First-principles data

Σ57 (445)[1-10] symmetric tilt grain boundary in fcc Rh by r²SCAN (remark: this method missed its lab check) => GB energy 1.134 J/m2, excess volume per unit area 0.19 Å
Ir (Fm-3m), in shear on (110) along [001], other stresses relaxed by r²SCAN => minimum eigenvalue of the acoustic tensor at 7% shear strain 151.7 GPa, minimum eigenvalue of the acoustic tensor at 10.5% shear strain 116.8 GPa
InGaZnO4 (P2/m), vacancy of In, with its cations ordered, on the In site with 6 O neighbours at a mean 2.19 Å, net spin 1 μB at charge -2 and 0 μB at charge -3 by HISS + one-dimensional multiphonon theory with HSE06 coupling (remark: such values missed their lab check badly, and real capture can be far faster) => direct MPE electron capture cross section at 300 K (initial charge -2) 1.6e-19 cm²
chlorine substituted for silicon at the coincidence interface between silicon-terminated CoSi2(111) and nitrogen-terminated WC-structured TaN(0001), one solute atom per 0.86 nm², matched at 7:12 surface cells, rotated by 10.9°, TaN strained by -2.2% and -2.2% by PBEsol (remark: not checked against measurements; an idealized interface, with no sites tried inside the TaN; a lower structure may exist; the clean interface may be only metastable) => solute segregation energy to the energetically preferred site from a substitutional site in bulk CoSi2 (negative if bound) -1.04 eV
the reaction (Cp)* → cyclo[CCHCHCHCH]* + H* on Mo(111) by harmonic transition-state theory on rev-vdW-DF2 (remark: this method missed its lab check on barriers) => log10 of the forward rate constant in s⁻¹ at 200 °C 4.0, log10 of the forward rate constant in s⁻¹ at 300 °C 5.5, log10 of the forward rate constant in s⁻¹ at 400 °C 6.5, log10 of the reverse reaction rate per site in s⁻¹ at unit coverages and 300 °C 4.0
CsCl-type RuSi(110) + 1 adsorbed N atom per cell, 96 Å² surface cell by PBEsol + Boltzmann transport (remark: the same calculation in r2SCAN missed its lab check on pure metals; a wider cell would probably scatter more) => diffuse scattering fraction 1 - p (0 for specular scattering) 0.455, resistivity size-effect coefficient per surface, Δρ × t, thick-film limit, average over current directions 14.11 μΩ cm nm, resistivity increase due to surface scattering times film thickness, per surface, for thick films carrying current along [001] 9.30 μΩ cm nm, resistivity increase due to surface scattering times film thickness, per surface, for thick films carrying current along [1-10] 18.91 μΩ cm nm, σ_d (diffuse scattering, per defect) 19.0 Å², Δ(ρt) relative to the clean surface, per defect per nm² 5.88 μΩ cm nm
gaseous Rh(MeCp)(C4H6), name: (butadiene)(methylcyclopentadienyl)rhodium by ωB97M-V//ωB97X-D3(BJ) => energy change of the cation on relaxation from the neutral geometry -0.53 eV
diamond (C), point defect F_i, in the lowest form on its migration path by DD-r²SCAN (remark: depends on the cell's size; a rival form or path lies close; the same calculation in r2SCAN missed its lab check) => minimum principal component of the elastic dipole tensor, charge state -1, Fermi level at the valence band maximum (positive for expansion) 10.0 eV, P_2 (principal elastic dipole components ordered P_1 ≤ P_2 ≤ P_3, positive = expansive), q = -1, E_F = E_VBM 28.1 eV, elastic dipole tensor, max. principal value (q = -1, E_F at VBM, > 0 for expansion) 76.2 eV
amorphous In-Ga-Zn-O (In:Ga:Zn = 1:1:4), Zn atom (bonded to 4 O; 2.71 Å from the defect) at an O vacancy holding one H (charge -1; as H on metal; the missing O was bonded to 4 Zn; nearest metals Zn at 1.5 Å, Zn at 1.7 Å, In at 2.1 Å, Zn at 2.7 Å and Zn at 3.3 Å) by LAK on r²SCAN geometries (remark: such values missed their lab check; a learned potential made the glass; it may ionize in a larger cell; metals trap two of the electrons, and in HSE06 such forms are almost never as stable as charge +1) => C_Q (e²qQ/h) of ⁶⁷Zn 28.5 MHz
reaction Co(cyclo[CCHCHCHCH])* → Co* + cyclo[CCHCHCHCH]* on Co/Si-terminated CoSi(100) by r²SCAN+rVV10//rev-vdW-DF2 (remark: the same calculation in rev-vdW-DF2 missed its lab check; the energy of spin polarization is rev-vdW-DF2's; no saddle was found on the path; the slab's lower magnetic state isn't used) => maximum energy along the proposed reaction path, relative to the adsorbed reactant 2.31 eV
the transition state of the gas-phase protolysis TiBr4 + HI → TiBr3I + HBr, singlet path by ωB97X-D3(BJ) => length of the Ti-Br bond being cleaved 2.57 Å, Mayer bond order for the Ti-Br bond being cleaved 0.73, length of the H-I bond being cleaved 1.82 Å, Mayer bond order for the H-I bond being cleaved 0.54, length of the forming Ti–I bond 2.81 Å, MBO of the forming Ti–I bond 0.71
perovskite SrTiO3 with 1 Hf for Ti in 4 formula units, (110) film clamped to the lattice of SrRuO3, space group P1 by r²SCAN+rVV10 (remark: not checked against measurements; for one orientation of the dopants) => fractional contribution of oxygen to the valence band edge 0.97, CBM Ti fraction 0.92, CBM O fraction 0.06
metal-ferroelectric-metal stack of (111)-oriented Pca2_1 HfO2 and Pt(111) electrodes at zero bias, 6 cation planes thick, fcc Pt strained to fit the film, abrupt single-domain model, polarization counted from cubic fluorite by r²SCAN+rVV10 (remark: not checked against measurements; an electrode reconstructed) => film-center-to-bulk ratio of out-of-plane polarization 103 %
bixbyite In2O3 (Ia-3), point defect As_i, charge +3 by r²SCAN (remark: rough, as an atom is too loosely held to be harmonic) => on-site force constant of As along the softest direction 24.2 eV/Å², middle eigenvalue of the on-site force-constant matrix of As 24.2 eV/Å², maximum principal value of the onsite force-constant tensor Φ_ii of the arsenic atom 28.5 eV/Å²
non-crystalline HfO2 with 6.7 surface OH groups per square nanometer, reaction O-H* + Hf(NEtMe)4 → O-Hf(NEtMe)3* + HNEtMe (Hf(NEtMe)4 = tetrakis(ethylmethylamido)hafnium) at a full inhibitor layer of acetylacetone (enol) (bound by Hacac + OH* → C5H7O2* + H2O; 3.3 per nm²), 1.19 nm² cell by optB88-vdW//r²SCAN+rVV10 (remark: not checked against measurements; a surface atom is drawn up, over an unknown barrier; one patch of a glass that a learned potential made) => ΔE_r for forming the adsorbed products from the non-interacting reactants 0.08 eV, ΔE_rxn (separated reactants → separated products) 0.41 eV
Σ5 (310)[001] symmetric tilt coincidence-site-lattice boundary in CsCl-type RhAl with Si occupying the Al site, one solute atom per 0.84 nm² by RPBE (remark: not checked against measurements) => Rice-Wang strengthening energy per solute atom (positive = strengthening, negative = embrittling), solute in its most stable site on either fracture surface -0.41 eV